Calculations on the reaction C6H9* + H2 → hexyne + H* at a full inhibitor layer of 3-hexyne (bound by hexyne → C6H9* + ½ H2; 2.7 per nm²) on clean Cu(111) surface (10 Pa gas pressure, 1.48 nm² cell) with transition-state theory on optB88-vdW//r²SCAN+rVV10 (remark: r2SCAN+rVV10 missed its lab check on layers' densities and losses) yield an Arrhenius activation energy for desorption of the gaseous product at 250 °C of 1.25 eV and a decadic logarithm of the rate constant for release of the gaseous product from the surface in s⁻¹ at 250 °C of 7.0. Calculations on SiCl$_2$OCH(CH$_2$N(CH$_3$)$_2$)(CH$_3$)* → dmap* + SiCl$_2$* on Si-terminated NiSi$_2$(111) (dmap: 1-dimethylamino-2-propoxide) with rev-vdW-DF2 (remark: not checked against measurements) yield a reaction energy for separately adsorbed reactants and products of 0.25 eV. With PBE0-D3(BJ)//ωB97X-D3(BJ), we obtain for the electron-induced dipolar dissociation of gaseous TaF$_2$(OH) into F⁻ and TaF(OH)⁺ (remark: not checked against measurements) a 0 K thermochemical threshold energy of 10.52 eV. With HSE06 on r²SCAN geometries, we obtain for an In atom (bonded to 6 O; 2.69 Å from the defect) at interstitial H (charge -1; as a hydroxyl; nearest metals In at 2.6 Å, In at 2.7 Å, In at 2.8 Å, In at 2.9 Å and In at 3.1 Å) in amorphous In-Ga-O with In:Ga = 3:1 (remark: such values missed their lab check, which had only other elements; a learned potential made the glass; it may ionize in a larger cell; metals trap two of the electrons, and in HSE06 such forms are almost never as stable as charge +1; the sign means little, as η is near 1) a ¹¹⁵In nuclear quadrupole coupling constant (C_Q) of -243 MHz. Calculations on the reaction MoO2Cl2 → MoO2Cl* + Cl* at a full inhibitor layer of N,N-dimethylaniline (bound by PhNMe2 → C8H10N* + ½ H2; 2.0 per nm²), less one molecule per cell, on clean Mo(110) surface (10 Pa gas pressure, 1.54 nm² cell) with transition-state theory on r²SCAN+rVV10 (remark: not checked against measurements; a lower path may exist; from a constrained structure, not a true saddle; its electronic state is in doubt; the top may be a constrained point on the way into the layer; with estimated vibrations) yield a log10 of the site-normalised net rate (s⁻¹) at 250 °C, parallel reactions not considered of -24.1, a log10 of the site-normalised net rate (s⁻¹) at 400 °C, parallel reactions not considered of -15.6 and a log10 of the site-normalised net rate (s⁻¹) at 550 °C, parallel reactions not considered of -10.3. Calculations on C (space group Fd-3m) (in tension along [211], other stresses relaxed) with r2SCAN meta-GGA yield a volume change at 15% tensile strain of 13.5 %. Calculations on tetrakis(dimethylamido)hafnium adsorbed on a full inhibitor layer of acetylacetone (enol) (bound by Hacac → C5H7O2* + ½ H2; 2.7 per nm²) on bare Co(0001) (1.47 nm² cell) with transition-state theory on r²SCAN+rVV10 (remark: not checked against measurements; with estimated vibrations) yield an Arrhenius activation energy E$_a$,des for desorption of the intact molecule, T = 250 °C of 0.64 eV, a log10(ν$_{des}$ / s⁻¹) for desorption of the intact molecule at 250 °C of 19.1, a log10 k$_{des}$ (k$_{des}$ in s⁻¹) for desorption of the intact molecule at 150 °C of 11.5 and a log10 k$_{des}$ (k$_{des}$ in s⁻¹) for desorption of the intact molecule at 250 °C of 12.9. Calculations on a H interstitial defect in cubic SrTiO$_3$ (using elemental reference phases for the atomic chemical potentials) with rev-vdW-DF2 with HSE06 band edges (remark: a lower state may be missing; not checked against measurements) yield a ΔH$_f$ (E$_F$ = E$_{VBM}$ + E$_g$/2) of -0.27 eV and an energetically most favorable charge state, Fermi level halfway between VBM and CBM of 1 e. With r²SCAN+rVV10, we obtain for the tetragonal (P42/nmc) phase of ZrO$_2$ doped with Al on 6.25% of cation sites, with 1.56% of the O sites vacant for charge compensation (ε$_{xx}$ = ε$_{yy}$ = -1% referred to the polar phase's (111) plane, this phase's own lowest-energy orientation, one SQS realization, Zr$_{30}$Al$_2$O$_{63}$) an effective number of nearest neighbors of Al of 4.0, an average bond length of Al of 1.819 Å, an effective number of nearest neighbors of Zr of 6.5, an average bond length of Zr of 2.143 Å, an effective number of nearest neighbors of O of 3.1 and an average bond length of O of 2.115 Å. Calculations on the reaction N-H* + AlCl3 → N-AlCl2* + HCl (first ligand exchange) on (101)-oriented SiO$_2$ in the α-cristobalite phase with a surface NH$_2$ concentration of 4.9/nm² (surface cell area 1.63 nm²) with RPBE//r²SCAN+rVV10 (remark: not checked against measurements; the surface is metastable, as it has a lower form) yield a ΔE$_{ads}$ before reaction (negative if bound) of -1.45 eV, an energy of reaction between isolated reactants and isolated products of -0.20 eV, an E(separated products, best site found) − E(separated reactants) of -0.26 eV, an energy of reaction from isolated reactants to adsorbed products, before any product desorbs of -0.28 eV and an E$_{des}$ (product) of 0.08 eV. With LC-ωPBE-D3(BJ)/SMD//B3LYP-D4 with no outer waters, we obtain for the complexation equilibrium [Zn(H$_2$O)$_6$]²⁺ + H$_2$NSO$_3$⁻ ⇌ [Zn(H$_2$NSO$_3$)(H$_2$O)$_5$]⁺ + H$_2$O in water (ligand, in any protonation state: sulfamate) (remark: the same calculation in ωB97M-V/SMD missed its lab check; the method's mean absolute error on like measurements is 8.8 log units) a lg K for complex formation at 25 °C of 2.4. Calculations on the gas-phase reaction SiMe(NH2)3 → SiMe(NH2)2 + NH2 with ωB97M(2)//PBE0-D3(BJ) (remark: not checked against measurements) yield a BDE at 298 K of 473.9 kJ/mol. Calculations on NiPdTe (space group Pnma) (crystal structure from r²SCAN, cell edges b, c, a in order of increasing length) with HSE06 hybrid DFT yield a v$_F$ (Fermi-surface average) of 5.68 ×10⁵ m/s. With HSE06 hybrid DFT, we obtain for a Ga dangling bond (backed by two As and one O) with added H near the interface of Al2O3 on Ga-terminated GaAs(001) (GaAs side, 0.7 Å from interface 1, i.e. the upper (001) face of GaAs with cation termination meeting Al$_2$O$_3$) (remark: one site in one model; a lower structure may be missing; not checked against measurements) a binding energy (positive if bound) relative to interstitial H 8.1 Å into the GaAs (Fermi level at the VBM of GaAs) of 0.53 eV, a binding energy (positive if bound) relative to interstitial H 8.1 Å into the GaAs (Fermi level at mid-gap of GaAs) of 1.78 eV and a binding energy (positive if bound) relative to interstitial H 8.1 Å into the GaAs (Fermi level at the CBM of GaAs) of 1.88 eV. Calculations on a defect pair of a lattice vacancy and a F interstitial defect in diamond cubic Si (charge -1, spin 1, about C3v symmetry, nucleus: Si with 3 Si at 2.33 to 2.36 Å, with the most spin, mean of 3 alike) with r²SCAN on HSE06 geometries yield a N↑ − N↓ in the atom's Voronoi cell of 0.365 electrons. With ωB97X-D3(BJ), we obtain for gaseous MnCpF (name: (cyclopentadienyl)fluoromanganese) a net atomic charge of manganese in the Hirshfeld scheme of 0.52 e, a charge on the Cp moiety from Hirshfeld population analysis of -0.15 e, a net atomic charge of fluorine in the Hirshfeld scheme of -0.37 e, a Hirshfeld spin population on the Mn atom of 4.60, a Hirshfeld spin population of the cyclopentadienyl (Cp) group of 0.27 and a Hirshfeld spin population on the F atom of 0.12. Calculations on the aqueous cleavage of the Hf-O bond of Hf(OH)3-OY(OH)2(H2O) (a cluster model of doped or mixed HfO2) by HCl (1 M pre-complexed etchant, +3 explicit H2O, new metal-ligand bond forms first) with B3LYP-D4/C-PCM (remark: this method missed its lab check; the metal has fewer neighbors than in many solids, so may react far more easily than its film; the metal may hold too few waters; ωB97M-V's barriers on metals are below measured ones; forms with a further bridge, which can be much lower, were left out) yield a rise in G at 25 °C evaluated between the same two points as the ωB97M-V barrier of 57.3 kJ/mol. With BEEF-vdW on rev-vdW-DF2 geometries, we obtain for an ordered monolayer of C6H6O (R-OH → RO* + H*, R = phenyl, H* on a surface anion) on bare α-Al2O3(0001) (3.41 molecules per nm², 2 per cell) (remark: not checked against measurements) an energy change per molecule on reaction of the gas with the uncoated surface (negative if energy is released) of -1.85 eV. Calculations on the aqueous conversion of [Hg(C2H8N2)(H2O)3]²⁺ (distorted square pyramidal, singlet, ligand bound by 2 amine N) to [Hg(C2H9N2)(OH)(H2O)]²⁺ (T-shaped, singlet, ligand bound by 1 amine N, protonated at amine N) (balanced by liquid water; ligand, in any protonation state: ethylenediamine) with r²SCAN-D4/SMD//B3LYP-D4 with no outer waters (remark: not checked against measurements) yield a standard-state Gibbs free energy change (25 °C) of -21.9 kJ/mol. With r²SCAN on r²SCAN+rVV10 geometries, we obtain for a freestanding (001) film of orthorhombic TiO$_2$ (brookite, space group Pbca) with a thickness of 6 cation layers (orientation given for a 9.2 × 5.4 × 5.1 Å bulk cell, each surface carrying 1 adsorbed NH$_3$ per 50 Å²) (remark: not checked against measurements) a surface formation energy (mean of both faces, relative to the crystal and free NH3 at 0 K) of 0.82 J m⁻² and an adsorption energy per NH$_3$ relative to the bare film (negative if favorable) of -1.011 eV. With HSE06 ΔSCF on r²SCAN+rVV10 geometries, we obtain for an Al atom (in AlCl2; bonded to 2 Cl, and to 2 N of the surface) of the adsorbed product of the step N-H* + AlCl3 → N-AlCl2* + HCl on AlN(10$\bar{1}$0) surface with every topmost Al capped by one NH$_2$ and every topmost N by one H (adsorbed at a surface density of 1.08 × 10¹⁴ per cm²) (remark: its lab check passed, but had no case like this; its calibration, in a metal, may not carry over; the product may have lower forms) an E$_B$(Al 2p3/2) (adsorbate-free surface E$_{vac}$ = 0, calibrated to one experimental line) of 78.82 eV. With transition-state theory on ωB97M-V//r²SCAN+rVV10, we obtain for the etch step *Zr + *OH + HCl(g) → *Zr-Cl + H2O(g) (HCl turning OH into H2O; once the site has reacted with 1 HCl) on adsorbate-free m-ZrO$_2$($\bar{1}$11) (surface unit cell of 1.33 nm²) (remark: not checked against measurements; the products lie above the transition state) a log10 of the surface reaction rate constant in s⁻¹ at 25 °C, from the adsorbed state of 11.4, a log10 of the surface reaction rate constant in s⁻¹ at 250 °C, from the adsorbed state of 11.9 and a log10 of the surface reaction rate constant in s⁻¹ at 600 °C, from the adsorbed state of 12.1. With a collision-limit estimate on CCSD(T)//PBE0-D3(BJ), we obtain for the gas-phase reaction BiCl → Bi + Cl (remark: not checked against measurements; spin-orbit coupling is treated only roughly) a log₁₀ of the upper-bound high-pressure-limit rate coefficient in s⁻¹ at 200 °C of -16.0, a log₁₀ of the upper-bound high-pressure-limit rate coefficient in s⁻¹ at 300 °C of -10.6 and a log₁₀ of the upper-bound high-pressure-limit rate coefficient in s⁻¹ at 400 °C of -6.8. Calculations on the gas-phase dissociation GeHBr → GeH + Br with CCSD(T)//ωB97X-D3(BJ) (remark: not checked against measurements) yield a bond dissociation energy at 0 K of 3.39 eV. With B2GP-PLYP-D3(BJ)//ωB97X-D3(BJ), we obtain for the gas-phase dissociative electron attachment e⁻ + InH2(OiPr) → InH(OiPr) + H⁻ (remark: not checked against measurements) a 0 K thermochemical threshold energy of 2.32 eV. With RPBE on rescaled r²SCAN geometries, we obtain for a free-standing 0.59 nm thick (001) film of NbAs (space group I41md) (4 atomic layers, unlike faces with the top one Nb-terminated, with 8.3 Cl atoms/nm² adsorbed in an ordered layer on the top face, 300 K, current along the more conductive in-plane <100> axis) (remark: not checked against measurements) a ballistic conductance per unit width G/W of 5.13 G₀/nm, a ballistic conductance per unit cross-sectional area of 0.670 ×10¹⁵ S/m², a ballistic conductance per unit area normalised by its bulk value of 12.5, a CRTA conductivity divided by the bulk value at identical τ of 9.22 and a G$_{bal}$/G$_{bal}$,clean along the same crystal direction of 1.86. With PBE0-D3(BJ), we obtain for the gas-phase reaction LaCl2(OH) → LaCl2 + OH (remark: not checked against measurements) a BDE at 298 K of 524.4 kJ/mol and an entropy of reaction at 298 K and 1 bar of 134 J/(mol K). With PBE0-D3(BJ), we obtain for the gas-phase reaction Sr(EtCp)2 → Sr(EtCp) + EtCp a smallest Sr-C interatomic distance to the leaving ligand in the reactant of 2.771 Å, a r$_{max}$(Sr–C), leaving ligand, reactant of 2.790 Å, a total Wiberg-Mayer bond order to the leaving ligand of 0.33, a Bader charge of the leaving ligand in the reactant of -0.76 e and a D$_e$ to unrelaxed fragments of 388 kJ/mol. With DD-r²SCAN + one-dimensional multiphonon theory with HSE06 coupling, we obtain for Mo on Hf's site in monoclinic HfO2 (space group P21/c) (net spin 0 μB at charge +2 and 1 μB at charge +1) (remark: the host also self-traps holes; other routes probably dominate; depends on where the coupling is taken; such values missed their lab check badly, and real capture can be far faster) a hole capture cross section by direct multiphonon emission at 300 K for the defect in charge state +1 of 2.2e-24 cm². Calculations on the reaction MoO2Cl2 → MoOCl* + O* + Cl* (in which further bonds part too) on bare C54-TiSi$_2$(001) slab (1.57 nm² surface unit cell) with optB88-vdW//r²SCAN+rVV10 (remark: not checked against measurements; other bonds change too; the slab has a lower form) yield a ΔE$_r$ for forming the adsorbed products from the non-interacting reactants, with the surface annealed of -5.75 eV. With scalar-relativistic Hartree-Fock, we obtain for a single gas-phase pair of neutral W and Au atoms (head-on impact, CM-frame energies, lowest electronic state obtained) (remark: not checked against measurements; lacks spin-orbit coupling, which matters here) a minimum approach distance at an energy of 1 eV of 2.206 Å, a minimum approach distance at an energy of 3 eV of 2.048 Å, a minimum approach distance at an energy of 10 eV of 1.801 Å, a minimum approach distance at an energy of 30 eV of 1.539 Å, a minimum approach distance at an energy of 100 eV of 1.249 Å and a minimum approach distance at an energy of 300 eV of 1.010 Å. Calculations on the gas-phase ion-pair formation e⁻ + RhCp(C2Me2)(CO) → RhCp(CO)⁻ + MeC≡CMe⁺ + e⁻ (C2Me2: 2-butyne) with B2GP-PLYP-D3(BJ)//ωB97X-D3(BJ) (remark: not checked against measurements) yield a 0 K thermochemical threshold energy of 9.79 eV.